Formula, Symmetry, Case, Functional, Remark, Result, measured
Nb₄Mn₆ZnGa, P-3m1, -, PBEsol, -, density 8.79 g/cm³; energy above competing phases 44 meV/atom; states at Fermi level 1.28 per eV per atom, -
Ta₂Ni₃CuGa₂, Pn-3m, -, r2SCAN, -, energy of formation -0.27 eV per atom, -
Sr2YMn2FeO9, P21/c, -, r2SCAN+U, -, shear modulus 95 GPa; Young's modulus 243 GPa, -
Zn₃AlAs₃, C222₁, -, r2SCAN+rVV10, -, calculated least direct gap 0.24 eV, -
NbWS₅, P1, -, r2SCAN+rVV10, -, energy of formation -0.91 eV per atom, -
CrGe₃, P-3m1, -, r2SCAN, -, net moment 0.00 μB per atom, -
Co2Sn13, P-1, -, r2SCAN, -, density 7.11 g/cm³; energy above competing phases 126 meV/atom; cohesive energy 3.33 eV/atom; states at Fermi level 0.35 per eV per atom, -
Ge₃C₃Sb₂, P3m1, -, r2SCAN+rVV10, -, volume 21.6 Å³ per atom, -
Ta₂Se₅, Pmmn, -, r2SCAN+rVV10, -, net moment 0.00 μB per atom, -
CuAl₂Sn₂P₅, P1, -, r2SCAN+rVV10, -, net moment 0.00 μB per atom, -
Nb4V3Mn11, P-3m1, (20-21) surface, r2SCAN, -, surface energy 2.28 J/m², -
Os₂HfGe, Fm-3m, -, r2SCAN, -, energy of formation -0.31 eV per atom, -
HfMoFeCo₃Al₂, Pmm2, -, r2SCAN, -, volume 13.2 Å³ per atom, -
Th₂Se₃(1 0 0), Pnma, -, r2SCAN, -, work function 3.67 eV, -
V₂O₅, Cm, -, r2SCAN+rVV10, -, density 3.44 g/cm³; energy above competing phases 41 meV/atom; cohesive energy 5.88 eV/atom, "V2O5 (orthorhombic, Pmmn): density 3.36 g/cm³, cohesive energy 3802 kJ/mol (atomization energy at 0 K)"
Zn8Se7S, F-43m, -, HSE06, -, energy of formation -0.88 eV per atom, -
BeAlMoO₄, Pnma, "double counting: following, bands: r2scan, kelvin: 600", r2SCAN+DMFT at 600 K, -, "magnetic ions' share of the states at the poorer edge of the gap by DMFT, taken as 0 if there is no gap or a wide band sets it 85 %", -
Sc₃WN₅, R-3m, -, r2SCAN, -, energy of formation -1.58 eV per atom, -
Th₃Ga₂S₂, Immm, -, r2SCAN, -, shear modulus 33 GPa; Young's modulus 87 GPa, -
Ga₃CrTe₆, C2/m, -, r2SCAN+rVV10, the magnetic order is undecided, largest atomic moment 3.19 μB; magnetisation 0.12 T; lead of parallel spins over the best other order 0.0 meV per magnetic atom, -
CsAg, Pm-3m, -, r2SCAN, -, bulk modulus 9 GPa, -
Ca₂CoPd₂Si, C2/m, "double counting: fixed, bands: pbesol, kelvin: 600", "PBEsol+DMFT at 600 K with a fixed double counting, paramagnetic", -, "paramagnet's gap by DMFT 0.0 eV; mass enhancement by DMFT 1.70; electronic heat capacity coefficient γ by DMFT, per formula unit 16.7 mJ/(mol K²); paramagnet's largest lasting local moment along one axis by DMFT 0.58 μB; largest instantaneous local moment along one axis by DMFT 1.39 μB", -
SrYCuFeO₅, P4mm, "couplings: orders-hse06, transition: Néel, kelvin: 300", "HSE06 fit to orders, Monte Carlo", "classical, and 686 K with the quantum factor", Néel temperature by the fit to orders in HSE06 311 K, -
zinc-blende CuCl, F-43m, (331) surface, r2SCAN, perhaps lowered by a distortion, surface energy 0.13 J/m², -